DFT results

With HSE06 hybrid DFT, we obtain for the (101) surface of Zr4NiBi2 (I4/mcm) (6.9 Å film) (remark: doubtful: it includes the strain energy of another functional's geometry) a surface energy σ of 1.5 J m-2. Calculations on the point defect Sn(Al) (2-fold site) in BaMn2Al9 (No. 191) (3.7% Sn) with PBEsol+DMFT yield a long-time d-shell moment in the paramagnet (maximum over sites) of 1.067 Bohr magnetons and an instantaneous d-shell moment (maximum over sites) of 2.089 Bohr magnetons. Calculations on the (010) facet of Ga2AlB2P5 (No. 8) (3.5 Å film) with DFT (PBEsol) yield an IP of 5.6 eV. Calculations on Ag5Se (P-62m) with rMS-RPBEl yield a DOS within ~0.2 eV of EF of 0.149 states/eV per atom. Calculations on the (100) facet of Sc4SiPS2 (No. 119) (10.5 Å film) with HSE06 hybrid DFT yield a theoretical VBM–CBM gap of 0.0 eV. Calculations on Nb12Al5SiC6 (P-62m) with MACE-MPA-0 (machine-learned potential) yield a transverse sound velocity vt of the polycrystalline aggregate of 3.755 km/s and a Debye characteristic temperature from elastic data of 508.9 K. With TM, we obtain for the point defect Ir(Cu) in copper(I) dicyanamide (No. 63) (1 in 6) a total spin moment per cell of 1.999 Bohr magnetons and a max. atomic spin moment ms of 1.230 Bohr magnetons. With DFT (PBEsol), we obtain for Mn2Au9Ag (No. 123) (remark: not the ground state) a unit-cell edge length a of 4.069 Å and a unit cell dimension c of 12.04 Å. Calculations on the (11-20) facet of Pd2NiAu (No. 166) (9.6 Å film) with r2SCAN meta-GGA yield a mean NN distance of 2.563 Å, a geometric slab thickness excluding atomic radii of 8.512 Å and a smallest interatomic separation of 2.371 Å. Calculations on HfTa2Te6 (No. 12) with r²SCAN+D3(BJ) yield a DOS within ~0.2 eV of EF of 0.534 states/eV per atom. Calculations on SnC5Si2 (I-4) with OFR2 yield a formation energy of 0.5 eV/atom. With DFT (PBEsol), we obtain for the neutral point defect V(Ca) in CaMo2O4 (No. 63) (42-atom cell, from the pure elements) a formation energy E_f of 2.4 eV.